* initially clean buckled-dimer Si(100)-p(2×2) with 13.5 F atoms added per nm², one impact of a neutral 50 eV Ar atom, incident along the normal, on a line that passes 1.99 Å from F 0.9 Å above the top and 1.23 Å from F 0.2 Å below the top, slab at 0 K: r2SCAN molecular dynamics (remark: not checked against measurements; a longer run might end differently; one trajectory, not a mean) relaxed depth of the Ar that stays (below the host's highest atom, negative above it) -2.2 Å, distance from the Ar that stays to the nearest F atom (after relaxing) 3.30 Å, number of the slab's bonds left broken (between the atoms that remain, after relaxing) 2, number of new bonds in the slab (between the atoms that remain, after relaxing) 2